DFT results

Formula & Symmetry & System & Theory & Largest shift of a host atom [Å] \\
\hline
MgCd₇Se₆Te₂ & C2 & neutral lithium at an interstitial site (Liᵢ), 32-atom cell & r2SCAN & 0.171 \\
Si13C & Imm2 & neutral Si vacancy (site 3 of 7), 28-atom cell & r2SCAN & 0.449 \\